compound; case; theory; remark; φ (uncoated substrate) [eV]
bare Ir(111) surface; ordered monolayer of the phosphonic acid C8H19O3P (R-PO(OH)2 → RPO3* + H2, R = octyl), grafting density 4.49 molecules/nm², 2 per simulation cell; BEEF-vdW on rev-vdW-DF2 geometries; not checked against measurements; 5.72
bare Cu(110); ordered monolayer of the phosphonic acid C4H11O3P (R-PO(OH)2 → RPO3H* + ½ H2, R = butyl), 3.19 molecules per nm², 2 per cell; rev-vdW-DF2; not checked against measurements; 4.73
bare Al(111) surface; ordered monolayer of the carboxylic acid C7H5F9O2 (R-COOH → RCOO* + ½ H2, R = 1H,1H,2H,2H-perfluorohexyl), grafting density 3.63 molecules/nm², 1 per simulation cell; rev-vdW-DF2; not checked against measurements; 4.25